Simulation summary

Formula	Symmetry	Theory	Result
Sr2Ni3IrAs4	P-4m2	r2SCAN	cell volume per atom 17.5 A^3/atom
HfNiAl	P-62m, hexagonal	r2SCAN	average Bader volume of Hf 14.2 Å3; average Bader volume of Ni 22.0 Å3; average Bader volume of Al 10.1 Å3
BaMn(CO3)2	R-3	r2SCAN+U	bulk modulus B 73 GPa
TaNb₃W₂Mo₆	Immm, orthorhombic	r2SCAN	average Bader volume of Ta 16.0 Å3; average Bader volume of Nb 14.5 Å3; average Bader volume of W 18.2 Å3; average Bader volume of Mo 16.7 Å3
Sc2PtGa8	P4/mmm	r2SCAN	worst-axis ρ_0λ 23.7 ×10⁻¹⁶ Ω m²
SrAuAl3	I4mm	r2SCAN	Bader partial charge averaged over Sr sites 1.36 e; Bader partial charge averaged over Au sites -2.77 e; Bader partial charge averaged over Al sites 0.47 e
RbGdTe₄	P4/nbm, tetragonal	HSE06	theoretical E_g 0.76 eV
Mn₂Pd₅Au	Pbam, orthorhombic	r2SCAN	μ_Mn 4.19 μ_B; μ_Au 0.06 μ_B
HfSnSe₃	Pnma, orthorhombic	r2SCAN+rVV10	linear pressure coefficient of E_g -99.6 meV/GPa; theoretical band gap volume deformation potential 2.63 eV; theoretical slope of the minimum direct gap vs. ln(V/V_0) 2.44 eV; hydrostatic bulk modulus 26.4 GPa
Y₅Sb₄Te	I4/mmm, tetragonal	r2SCAN+rVV10	nearest-neighbour bond length d(Y–Sb) 3.03 angstrom; nearest-neighbour bond length d(Y–Te) 3.09 angstrom
DyOsB₂	Pnma, orthorhombic	r2SCAN	interband contribution to ε_2 at 0.5 eV 61; interband contribution to ε_2 at 0.75 eV 26; interband contribution to ε_2 at 1 eV 17; interband contribution to ε_2 at 1.25 eV 16; interband contribution to ε_2 at 1.5 eV 21; interband contribution to ε_2 at 2 eV 19
CuSbF₅	C2/c, monoclinic	r2SCAN+rVV10	hole effective mass at 2° from [101] 4.8 m0; hole effective mass along the b axis 8.3 m0; [10−1] hole mass 9.7 m0
C₁₈H₁₀N₂S₂	Pmn2₁, orthorhombic	HSE06	theoretical direct gap E_g^dir 3.13 eV; theoretical E_g (with SOC) 3.04 eV
Co₂AlB₂	P4/mbm, tetragonal	r2SCAN	interband contribution to ε_2 at 3 eV 11; interband contribution to ε_2 at 5 eV 11
Y₂GeP	Cmcm, orthorhombic	r2SCAN	elastic stiffness C44 38.4 GPa; elastic stiffness C55 92.8 GPa; elastic stiffness C66 52.3 GPa
Ca3BN3	P63/m	r2SCAN	hull distance 78 meV per atom; cohesive energy E_c 5.02 eV per atom; volumetric mass density 2.92 g/cc
AgGeTe₂	Pmn2₁, orthorhombic	r2SCAN+rVV10	wavelength of the dip in reflectivity 420 nm; minimum reflectance of the dip 34 %
Mg₆Pd₁₀Ag	P-31m, trigonal	r2SCAN	formation energy per atom -0.51 eV per atom
Rh2SbTe3	Pm	r2SCAN	elastic stiffness C46 -0.7 GPa
Ti3TaSn2	Cmmm	r2SCAN	bulk modulus B 130 GPa
DyFe₂Si₂	I4/mmm, tetragonal	r2SCAN	average Bader volume of Dy 15.5 Å3; average Bader volume of Fe 13.2 Å3; average Bader volume of Si 17.8 Å3
Sb₂OSeS	C2/m, monoclinic	HSE06	theoretical direct gap E_g^dir 1.64 eV; theoretical E_g (with SOC) 1.57 eV; theoretical direct band gap with SOC 1.57 eV
ZrNiPtAl	F-43m, cubic	r2SCAN	total DOS at the Fermi energy calculated with SOC 0.67 per eV per atom; cohesive energy with SOC 5.56 eV per atom
trigonal Cs₃Sb₂Cl₉	P-3m1, trigonal	r2SCAN+rVV10	Bader partial charge averaged over Cs sites 0.89 e; Bader partial charge averaged over Sb sites 1.67 e; Bader partial charge averaged over Cl sites -0.67 e